DFT results

[HSE06 hybrid DFT] Mg2HfO4 (space group C2/m), (100) surface, 15.8 Å film: CBM depth below vacuum = 1.8 eV
[PBEsol+DMFT] SnCo3Ge2 (space group P6/mmm), neutral vacancy on the Ge sublattice, 36-atom host supercell: max. long-lived d moment (PM state) = 0.192 μB, maximum short-time (τ = 0) d-shell moment = 1.395 μB
[DFT (PBEsol)] Pt2Ni8Ga (110) surface (space group C2/m), film thickness 10.4 Å: average DOS within approximately ±0.2 eV of the Fermi level = 1.479 states/eV per atom, electron spin polarization in an energy window around E_F = -55.75 %, maximum spin magnetic moment on a single atom = 0.615 μB
[MS2] Mg4Pd2Sn5 (space group P2/m), substitutional Ga on the Sn site (site 2 of 3), site fraction 1/15 (remark: doubtful: it includes the strain energy of another functional's geometry): substitutional energy = 0.1 eV
[HSE06 hybrid DFT] HfPd2Cu (110) surface (space group P4/mmm), film thickness 9.4 Å: calculated VBM–CBM gap = 0.0 eV
[rMS-RPBEl] PbSe2 (space group I4/mcm), Ti substituting for Pb, 1 in 8: calculated HOMO-LUMO energy gap ΔE_HL = 0.000 eV
[DFT (PBEsol)] AgCu3 (110) surface (space group P4/mmm), film thickness 9.5 Å: workfunction = 4.6 eV
[DFT (PBEsol)] RhCo3Sb12 (space group R-3): calculated HOMO-LUMO energy gap ΔE_HL = 0.098 eV